DFT results

## Ni2IrPt2 [P2/m]
r²SCAN results
bulk modulus: 250 GPa

## Ru₃B [P3̄m1, No. 164]
r²SCAN results
bulk modulus: 323 GPa

## HfZrCN [R3m, No. 160]
r²SCAN results
bulk modulus: 255 GPa

## CeTb3Se6 [R3]
r²SCAN results
bulk modulus: 61 GPa

## Y₂Ni₂O₇ [Fd3̄m, No. 227]
r²SCAN results
bulk modulus: 208 GPa

## Ti₃W₃Re₃Pd [P4/mmm, No. 123]
r²SCAN results
bulk modulus: 256 GPa

## Ti₂TaN₃ [P6₃/mmc, No. 194]
r²SCAN results
bulk modulus: 317 GPa

## Cd3ZnP8 [P21]
r²SCAN results
bulk modulus: 65 GPa

## MoPd₂₅Sn₆ [Pm3̄m, No. 221]
r²SCAN results
bulk modulus: 174 GPa

## PbTi₂O₆ [P3̄1m, No. 162]
r2SCAN+rVV10 results
bulk modulus: 189 GPa

## TiFePt2 [Pmmn]
r²SCAN results
bulk modulus: 212 GPa

## KSc₂Hf₅N₈ [R3̄m, No. 166]
r²SCAN results
bulk modulus: 195 GPa